ilmenite cadmium metatitanate (R-3) was studied in HSE06, where its total magnetic moment per atom equals 0.0 μB per atom.